Simulation summary

Formula  Space group  Case  Method  Remark  γ_surf [J/m²]
K₂HgTe₂  No. 12  (001)-oriented surface, 8.4 Å thick film  MS-PBEl  doubtful: it includes the strain energy of another functional's geometry  0.0
AcSCl  No. 216  (110)-oriented surface, 12.3 Å thick film  HSE06  -  0.5